First-principles data

Li4CaYb2As2P2 (Immm) by r2SCAN → mean Bader atomic volume of lithium 3.4 Å^3, mean Bader atomic volume of calcium 14.3 Å^3, mean Bader atomic volume of ytterbium 16.9 Å^3, mean Bader atomic volume of arsenic 38.4 Å^3, mean Bader atomic volume of phosphorus 30.5 Å^3
double perovskite CuIrLa₂O₆ (P-1) by r²SCAN+U → mean Bader atomic volume of lanthanum 17.4 Å^3, mean Bader atomic volume of copper 9.2 Å^3, mean Bader atomic volume of iridium 11.9 Å^3, mean Bader atomic volume of oxygen 11.8 Å^3
Sc7Pt2S2 (Imm2) by r2SCAN → mean Bader atomic volume of scandium 13.1 Å^3, mean Bader atomic volume of platinum 36.3 Å^3, mean Bader atomic volume of sulfur 26.2 Å^3
hexagonal Al₁₂Ba₂Pd₇ (P-6) by r2SCAN → mean Bader atomic volume of barium 24.2 Å^3, mean Bader atomic volume of palladium 28.8 Å^3, mean Bader atomic volume of aluminum 10.4 Å^3
trigonal Ge₂PdPt (P-3m1) by r2SCAN → mean Bader atomic volume of palladium 17.5 Å^3, mean Bader atomic volume of platinum 20.1 Å^3, mean Bader atomic volume of germanium 15.3 Å^3
tetragonal AlFe₆Sn (P4/mmm) by r2SCAN → mean Bader atomic volume of iron 13.2 Å^3, mean Bader atomic volume of aluminum 7.5 Å^3, mean Bader atomic volume of tin 17.4 Å^3
HfCuAl (Imma) by r2SCAN → mean Bader atomic volume of hafnium 16.3 Å^3, mean Bader atomic volume of copper 17.8 Å^3, mean Bader atomic volume of aluminum 13.2 Å^3
rhombohedral Ag₃Bi₂KRb₂ (R-3m) by r²SCAN+rVV10 → mean Bader atomic volume of rubidium 28.3 Å^3, mean Bader atomic volume of potassium 26.3 Å^3, mean Bader atomic volume of silver 28.7 Å^3, mean Bader atomic volume of bismuth 48.4 Å^3
rhombohedral Fe₇W₆ (R-3m) by r2SCAN → mean Bader atomic volume of tungsten 15.7 Å^3, mean Bader atomic volume of iron 11.1 Å^3
Y2MgCu2 (P4/mbm) by r2SCAN → mean Bader atomic volume of yttrium 17.6 Å^3, mean Bader atomic volume of magnesium 13.7 Å^3, mean Bader atomic volume of copper 29.5 Å^3
rhombohedral Nb₃SeTe₇W (R3m) by r²SCAN+rVV10 → mean Bader atomic volume of niobium 15.7 Å^3, mean Bader atomic volume of tungsten 16.8 Å^3, mean Bader atomic volume of tellurium 32.3 Å^3, mean Bader atomic volume of selenium 26.8 Å^3
monoclinic C₂FeO₆Tl₂ (C2/m) by r²SCAN+U+rVV10 → mean Bader atomic volume of thallium 25.5 Å^3, mean Bader atomic volume of iron 9.3 Å^3, mean Bader atomic volume of carbon 3.4 Å^3, mean Bader atomic volume of oxygen 13.6 Å^3
orthorhombic GeMoNi (Pnma) by r2SCAN → mean Bader atomic volume of molybdenum 14.7 Å^3, mean Bader atomic volume of nickel 11.6 Å^3, mean Bader atomic volume of germanium 13.9 Å^3
tetragonal Al₄AuGa₃La₂ (P-4m2) by r2SCAN → mean Bader atomic volume of lanthanum 23.1 Å^3, mean Bader atomic volume of gold 30.0 Å^3, mean Bader atomic volume of gallium 26.9 Å^3, mean Bader atomic volume of aluminum 11.9 Å^3
orthorhombic Pd₃Rh₃Sc₂ (Pmmm) by r2SCAN → mean Bader atomic volume of scandium 9.5 Å^3, mean Bader atomic volume of rhodium 17.3 Å^3, mean Bader atomic volume of palladium 17.0 Å^3
tetragonal NbSnZr₂ (P4/mmm) by r2SCAN → mean Bader atomic volume of zirconium 17.1 Å^3, mean Bader atomic volume of niobium 22.4 Å^3, mean Bader atomic volume of tin 27.1 Å^3